Computed values

Hf1 Mn4 Ta3 [P4/mmm] / DFT (r2SCAN) / absorption of a small sphere in water (400 to 700 nm): 7.0 μm²/μm³ / absorption of a small sphere in water (700 to 1350 nm): 3.4 μm²/μm³
Bi1 Cl6 Cs1 Fe1 [C2] / r2SCAN+U+rVV10 / magnetisation: 0.15 T